Simulation summary

[HSE06+D3(BJ)] ordered Zr0.5Ti0.5Te2 in P2/m, no. 10, +2.4% biaxial strain in the (100) plane: calculated band gap = 0.0 eV
[SCAN] Mg2Ti4CN in P-3m1, -3% uniaxial strain along [0001], other dimensions held: calculated band gap = 0.0 eV
[revPBE0] Au4 In4 Se7 Te1 in Pm, no. 6: calculated band gap = 2.9 eV
[HSE06] Ba1 F6 Pb1 in R-3, no. 148: calculated band gap = 5.2 eV